Computed values

RPBE gives the Σ29 [11-2](423) STGB in FCC Rh (remark: not checked against measurements) a separation work of 2.95 J m-2.